First-principles data

- Sb$_2$Se$_2$Te [R3m]: PBE+D3 (remark: doubtful: it includes the strain energy of another functional's geometry) formation enthalpy -0.23 eV atom⁻¹
- GeSiO4 [P21/c], (001) surface, 9.4 Å film: PBEsol+D3 ionization energy 6.96 eV